BaTe3 (space group P-421m) by derived from HSE06 and from an estimate of the branch point (r²SCAN+rVV10) -> shifted branch point energy EBP above the conduction band edge -0.776 eV
MgO(100) (Fm-3m)/CdSnP2(100) (I-42d) interface by r²SCAN+rVV10 with HSE06 band edges -> valence band offset Ev(MgO) − Ev(CdSnP2) -1.01 eV, conduction band offset Ec(MgO) − Ec(CdSnP2) 4.49 eV
single-layer MoS2/RuO2(110) by r²SCAN+rVV10 with HSE06 band edges (remark: this method failed a lab check: a barrier's change between two contacts, against spectra) -> n-SBH 1.16 eV, p-SBH 0.919 eV
BaSiO3(001) (P212121) on GeTe(11-20) (R3m) by r²SCAN+rVV10 -> W_sep 0.461 J/m^2, minimum atom–atom distance between film and substrate 1.96 Å, interface dipole -1.69 eV
AgTaF6(001) (P42/mcm) on ZrO2(001) (P42/nmc) by r²SCAN+rVV10 -> W_sep 1.24 J/m^2, minimum atom–atom distance between film and substrate 2.07 Å, interface dipole -0.482 eV
BaTiO3(11-20) (R3m) on CuInS2(101) (I-42d), coincidence cell 2 by r²SCAN+rVV10 -> W_sep 0.839 J/m^2, minimum atom–atom distance between film and substrate 2.13 Å
AlAs–ZnMgS (Zn content 25%) heterointerface, strained to Ge (110) by HSE06+SOC -> valence band offset Ev(AlAs) − Ev(Zn0.25Mg0.75S) 2.00 eV, computed energy gap of AlAs 1.97 eV, computed energy gap of Zn0.25Mg0.75S 3.98 eV
P-6m2 TaN(10-10) on F-43m BeS(110) by r²SCAN+rVV10 -> minimum atom–atom distance between film and substrate 3.23 Å, interface dipole 0.173 eV
Fd-3m LaNi2(100) on I-42m Cu2ZnGeS4(001) by r²SCAN+rVV10 (remark: this method failed a lab check: work of separation) -> W_sep 2.71 J/m^2
Sc2Si2O7(111) covered by Mo(110) by r²SCAN+rVV10 (remark: this method failed a lab check: a work of adhesion's change between two substrates) -> W_sep 1.73 J/m^2, min(W_sep, 2γ_metal) 1.73 J/m^2, contact angle θ 119 degrees
MgGeO3(110) (C2/c) on In2Ge2O7(010) (C2/m) by r²SCAN+rVV10 -> W_sep 1.14 J/m^2, minimum atom–atom distance between film and substrate 2.06 Å, interface dipole -0.422 eV
ZnP2(001) (P43212) on CsCuO(100) (Cmcm) by r²SCAN+rVV10 -> W_sep 0.698 J/m^2, minimum atom–atom distance between film and substrate 1.92 Å, interface dipole 1.52 eV
Ti3Ge(100) (I-4) on NiS(11-20) (R3m) by r²SCAN+rVV10 -> W_sep 3.73 J/m^2, minimum atom–atom distance between film and substrate 2.29 Å, work function of Ti3Ge minus that of NiS -2.01 eV
F-43m BeSe(110) on Fm-3m CaS(100) by r²SCAN+rVV10 with HSE06 band edges -> valence band offset Ev(BeSe) − Ev(CaS) -0.0585 eV, conduction band offset Ec(BeSe) − Ec(CaS) -0.118 eV
SrGa4(101) (I4/mmm) on BaPdS2(010) (Cmcm) by r²SCAN+rVV10 (remark: this method failed a lab check: work of separation) -> W_sep 1.08 J/m^2
monolayer GeBi2Te4 stacked on monolayer SnSe2 by r²SCAN+rVV10 with HSE06 band edges (remark: this method failed a lab check: barrier for holes) -> valence band offset Ev(SnSe2) − Ev(GeBi2Te4) -1.00 eV
Ni2Ge(100) (Pnma) on Hf3Si2(100) (P4/mbm) by r²SCAN+rVV10 -> W_sep 4.56 J/m^2, minimum atom–atom distance between film and substrate 2.29 Å, work function of Ni2Ge minus that of Hf3Si2 1.49 eV
Ga(100) (Cmce) on Ti(0001) (P63/mmc) by r²SCAN+rVV10 -> W_sep 3.38 J/m^2, minimum atom–atom distance between film and substrate 2.59 Å, work function of Ga minus that of Ti -0.227 eV
Ta2Se3(10-1) (P21/m) on Au(110) (Fm-3m) by r²SCAN+rVV10 -> W_sep 1.03 J/m^2, minimum atom–atom distance between film and substrate 2.55 Å, work function of Ta2Se3 minus that of Au -0.487 eV
Cu(001) on Mo2N(101) (anti-anatase structure) by r²SCAN+rVV10 -> W_sep 2.90 J/m^2, min(W_sep, 2γ_metal) 2.90 J/m^2, contact angle θ 64.0 degrees, equilibrium interface separation deq 1.67 Å
Mg on InAs(001) by r2SCAN -> interfacial energy -0.521 J/m^2
Pt(111) (Fm-3m) on PrPt2(111) (Fd-3m) by r²SCAN+rVV10 -> W_sep 4.11 J/m^2, minimum atom–atom distance between film and substrate 2.64 Å, work function of Pt minus that of PrPt2 2.28 eV
CrN(100) (Fm-3m)/KN3(112) (I4/mcm) interface by r²SCAN+rVV10 with HSE06 band edges -> valence band offset Ev(CrN) − Ev(KN3) 2.16 eV, conduction band offset Ec(CrN) − Ec(KN3) -1.74 eV
BN(110) (F-43m) on Y2O3(110) (Ia-3) by r²SCAN+rVV10 -> W_sep 1.88 J/m^2, minimum atom–atom distance between film and substrate 1.47 Å, interface dipole 3.14 eV